DFT results

MoO₃ (amorphous, OH: 4.1 nm⁻², Mo native oxide model) vs SiO₂ (amorphous, OH: 4.1 nm⁻²), initial uptake of bis(acetylacetonato)dicarbonylruthenium with no inhibitor, precursor pressure of 10 Pa by transition-state theory on optB88-vdW//r2SCAN+rVV10 (no better than guessing on published processes) (remark: r2SCAN+rVV10 missed its lab check on sticking probabilities; first steps on ideal surfaces, not a film's selectivity; one patch of a glass that a learned potential made; the slab has a lower form; this approach missed its lab check on selectivity; uptake on SiO2 is rough; uptake on oxidised Mo is rough) → decimal log of the ratio of uptake rates on oxidized Mo and on SiO₂ at 250 °C 6.7, decimal log of the ratio of uptake rates on oxidized Mo and on SiO₂ at 350 °C 4.8